Simulation summary

* interstitial Si near the interface of SiO2 on Si(001) (model 3), 5.4 Å into the Si from interface 1, bonded to 4 Si at charge +2, bonded to 4 Si at charge -1, Fermi level at the VBM of Si, against Si: HSE06 hybrid DFT (remark: one site in one model; its depth differs with its charge; not checked against measurements) defect formation energy in charge state +2 2.94 eV, defect formation energy in charge state +1 3.53 eV
* SiH3SiH2 adsorbed on Ni-terminated δ-Ni2Si(100) (axes b < a < c) precovered with 22.9 Ni per nm², periodic surface cell of 1.05 square nanometres: RPBE//rev-vdW-DF2 (remark: the same calculation in rev-vdW-DF2 missed its lab check on clean surfaces; a pose with a barely broken bond is lower; an adsorbed state may be short-lived) energy of formation from SiH4(g) and H2(g) -1.89 eV
* Ir(cod)Cp adsorbed on Ir(211), cod: 1,5-cyclooctadiene: r2SCAN+rVV10//rev-vdW-DF2 (remark: the same calculation in rev-vdW-DF2 missed its lab check; an adsorbate's ring lies on the surface, and has nearly left its metal) formation energy (against Ir(cod)Cp(g)) -4.59 eV, E_form (ref. Ir(s), CH4(g), H2(g)) 11.46 eV
* CH2 adsorbed on Ru(0001) precovered with 0.6 cymene per nm², 1.59 nm² cell, cymene: p-cymene: rev-vdW-DF2 (remark: this method missed its lab check on clean surfaces) energy of formation from CH4(g) and H2(g) 0.47 eV
* Ru/Si-terminated CsCl-type RuSi(110) precovered with 14.4 Si per nm², with SiF3 adsorbed, periodic surface cell of 0.97 square nanometres: optB88-vdW//rev-vdW-DF2 (remark: the same calculation in rev-vdW-DF2 missed its lab check on clean surfaces) formation energy taking HF(g), SiH4(g) and H2(g) as reference states -4.51 eV, weakening of adsorption relative to the clean surface (positive if weaker) 0.50 eV
* V_O defect in the interface region of HfO2 on Ge(001), 0.4 Å into the amorphous HfO2 from interface 1, the upper (001) face of Ge against HfO2, at a site bonded to 2 Ge + 1 Hf, Fermi level at the VBM of Ge, against O2 molecules: HSE06 hybrid DFT (remark: one site in one model; a nearby site is lower; a lower state of another sort isn't counted; includes a wider rearrangement of the stack; a lower structure may be missing; a broken-symmetry spin state; not checked against measurements) defect formation energy in charge state +2 3.38 eV
* a Si vacancy near the interface of SiO2 on the polar faces of 4H-SiC (model 3), 0.6 Å into the 4H-SiC from interface 1, the Si face, (0001), of 4H-SiC against SiO2, at a site bonded to 3 C + 1 O, Fermi level at the VBM of 4H-SiC, against Si: HISS (remark: one site in one model; the defect moves or rebonds away from this site; includes a wider rearrangement of the stack; its rebonding leaves an atom further out short of a bond; a broken-symmetry spin state; not checked against measurements) defect formation energy in charge state +1 5.22 eV
* CCHCHCC adsorbed on Al/Ir-terminated IrAl(110) precovered with 15.6 Al per nm², 1.02 nm² cell: RPBE//rev-vdW-DF2 (remark: the same calculation in rev-vdW-DF2 missed its lab check on clean surfaces; the surface itself rearranges) energy of formation from CH4(g) and H2(g) 8.40 eV, weakening of adsorption relative to the clean surface (positive if weaker) -0.03 eV
* Ta(CH3O)4(NH)/ε-TaN(10-11) (N-terminated surface): RPBE//rev-vdW-DF2 (remark: the same calculation in rev-vdW-DF2 missed its lab check) formation energy with Ta(s), CH4(g), H2O(g), NH3(g) and H2(g) as reference species 0.29 eV
* interstitial O near the interface of amorphous Al2O3 on amorphous SiO2, 3.4 Å into the amorphous Al2O3 from interface 1, bonded to 1 O + 1 Si at charge +1, bonded to 2 Si at charge -2, Fermi level at the VBM of amorphous Al2O3, against O2 molecules: r2SCAN meta-GGA (remark: one site in one model; the defect moves or rebonds away from this site; not checked against measurements) defect formation energy in charge state 0 0.96 eV
* PF adsorbed on Al-terminated Ni2Al3(10-11): RPBE//rev-vdW-DF2 (remark: the same calculation in rev-vdW-DF2 missed its lab check) formation energy taking HF(g), PH3(g) and H2(g) as reference states -1.50 eV
* near-interfacial O_i defect in an a-Al2O3/a-In3GaZn2O8 stack, 1.5 Å into a-Al2O3 from interface 2, q = +2: 2 O neighbors, q = -2: 2 Al + 1 Ga neighbors, E_F = E_VBM(a-In3GaZn2O8), O2 molecule reference: r2SCAN meta-GGA (remark: one site in one model; the defect moves or rebonds away from this site; its depth differs with its charge; not checked against measurements) defect formation energy in charge state -2 1.78 eV
* interstitial H near the orthorhombic Hf0.5Zr0.5O2(100)/amorphous Al2O3 interface, 1.4 Å into the orthorhombic Hf0.5Zr0.5O2 from interface 1, bonded to 1 O + 1 Zr at charge +1, bonded to 2 Hf + 1 Zr at charge -2, Fermi level at the VBM of orthorhombic Hf0.5Zr0.5O2, against H2 molecules: r2SCAN meta-GGA (remark: one site in one model; not checked against measurements) defect formation energy in charge state +1 -2.13 eV, defect formation energy in charge state -1 4.25 eV, defect formation energy in charge state -2 9.33 eV
* In on Hf's site near the interface of amorphous HfO2 on amorphous In2O3, 0.4 Å into the amorphous HfO2 from interface 1, at a site bonded to 6 O, Fermi level at the VBM of amorphous In2O3, against tetragonal In and hcp Hf: HISS (remark: one site in one model; not converged with the cell's size; a hybrid's energy for a metal is a doubtful reference; not checked against measurements) defect formation energy in charge state -1 9.12 eV
* a-In-Zn-O (In:Zn = 5:1) containing an F_i defect, site where it relaxes to a fluoride ion in the -1 charge state, d(F–In) = 2.16, 2.24, 2.27 Å, E_F = E_C, μ_F = ½E(F2): HSE06 hybrid DFT (remark: a learned potential made the glass; not checked against measurements; one site in one model; includes a lasting rearrangement of the glass) formation energy in charge state -1 -2.74 eV
* nitrogen incorporated in place of oxygen in an amorphous In-Ga-O network (In-to-Ga ratio of 1 to 5), O site originally coordinated by three Ga at 1.84, 1.85 and 2.14 Å, Fermi level at the CBM, relative to ½N2 and ½O2: r2SCAN meta-GGA (remark: a learned potential made the glass; not checked against measurements, and a related check on crystals missed; a single hole may be bound too weakly; one site in one model) formation energy in charge state 0 4.28 eV
* a Ga vacancy near the interface of SiO2 on the polar faces of Al0.25Ga0.75N, 5.8 Å into the Al0.25Ga0.75N from interface 1, the metal face, (0001), of Al0.25Ga0.75N against SiO2, at a site bonded to 4 N, Fermi level at the VBM of Al0.25Ga0.75N, against α-Ga: HISS (remark: one site in one model; the defect moves or rebonds away from this site; an unsure charge correction; a hybrid's energy for a metal is a doubtful reference; not checked against measurements) defect formation energy in charge state +3 4.30 eV
* cyclic CH(O)CHCHCHCHCH adsorbed on the Rh(100) surface: RPBE//rev-vdW-DF2 (remark: the same calculation in rev-vdW-DF2 missed its lab check) formation energy taking H2O(g), CH4(g) and H2(g) as reference states 7.67 eV
* OH adsorbed on Mo(110) precovered with 6.2 I per nm², 1.12 nm² cell: optB88-vdW//rev-vdW-DF2 (remark: the same calculation in rev-vdW-DF2 missed its lab check on clean surfaces) energy of formation from H2O(g) and H2(g) -1.10 eV, weakening of adsorption relative to the clean surface (positive if weaker) 0.36 eV
* near-interface Ge vacancy in SiO2/Si0.5Ge0.5(001) (Si0.5Ge0.5 pseudomorphic to Si), 6.4 Å into the Si0.5Ge0.5 from interface 1, site bonded to 2 Ge + 2 Si, E_F at the Si0.5Ge0.5 VBM, vs. Ge: HISS (remark: one site in one model; not checked against measurements) defect formation energy in charge state -3 6.52 eV
* an O vacancy near the interface of amorphous ZrO2 on amorphous SiO2, 2.0 Å into the amorphous ZrO2 from interface 2, at a site bonded to 3 Zr, Fermi level at the VBM of amorphous ZrO2, against O2 molecules: HSE06 hybrid DFT (remark: one site in one model; not checked against measurements) defect formation energy in charge state 0 5.74 eV
* SiH3SiH2SiH2 on Si-terminated tetragonal MoSi2(112) with 5.6 preadsorbed I atoms per nm², periodic surface cell of 1.24 square nanometres: RPBE//rev-vdW-DF2 (remark: the same calculation in rev-vdW-DF2 missed its lab check on clean surfaces; the surface itself rearranges; the layer rearranges into a higher form than its reference, and a lower one may exist; the search may have missed a lower arrangement of the layer) energy of formation from SiH4(g) and H2(g) 1.69 eV, weakening of adsorption relative to the clean surface (positive if weaker) 1.88 eV
* near-interface V_Ga for SiO2 on polar-face GaN, 0.6 Å into the GaN from interface 1, the Ga face, (0001), of GaN against SiO2, at a site bonded to 3 N + 1 O, Fermi level at the VBM of GaN, against α-Ga: r2SCAN meta-GGA (remark: one site in one model; includes a wider rearrangement of the stack; not checked against measurements) defect formation energy in charge state +1 3.80 eV, defect formation energy in charge state -2 9.73 eV
* O on tetragonal WSi2(112), Si-terminated and precovered with 9.6 O adatoms/nm², periodic surface cell of 1.24 square nanometres: optB88-vdW//rev-vdW-DF2 (remark: the same calculation in rev-vdW-DF2 missed its lab check on clean surfaces; the surface itself rearranges; the layer rearranges into a lower form than its reference; the layer has a lower arrangement that the search missed; the search may have missed a lower arrangement of the layer; may include a further rebuilding of the surface) energy of formation from H2O(g) and H2(g) -1.66 eV